Q: What does HSE06 give for CdPtV6 (space group No. 200)?
A: The calculated Eg is 0.0 eV.

Q: What does HSE06 give for Ga2Fe6C (space group No. 123)?
A: The calculated Eg is 0.0 eV.

Task: estimate the mBEEF result for AlIn3As2SbP (space group No. 8).
Answer: calculated Eg 0.5 eV

Q: What does TPSS give for HfNbF6 (space group Fm-3m) (remark: doubtful: a missing or small moment may come from starting with too little spin, or none)?
A: The calculated Eg is 0.0 eV.

Q: What does HISS give for ScMoCr4 (space group F-43m)?
A: The calculated Eg is 0.0 eV.

Q: What does DD-RSH-CAM give for WMoO4 (space group R3m)?
A: The calculated Eg is 1.0 eV.

Task: estimate the HSE06 result for ordered Cs0.4Li0.6At (space group No. 12).
Answer: calculated Eg 3.7 eV

Q: What does HSE06 give for CaIrCuZn (space group R3m)?
A: The calculated Eg is 0.0 eV.

Q: What does r²SCAN give for Be2Zn2S3Te (space group Amm2) (at 4 GPa)?
A: The calculated Eg is 2.1 eV.

Task: estimate the PBE0 result for In2SrBa2P4 (space group No. 12).
Answer: calculated Eg 1.8 eV

Task: estimate the r²SCAN result for open-framework Si (Si24) (+1% biaxial strain in the (010) plane, other dimensions held).
Answer: calculated Eg 0.7 eV
Measurements on unstrained Si (orthorhombic o-Si24 (CAS zeolite type), Cmcm) find a band gap of 1.3 eV (quasidirect, approximate).

Task: estimate the HSE12 result for Al3GaO4 (space group P1) (+2.4% uniaxial strain along [001]).
Answer: calculated Eg 3.6 eV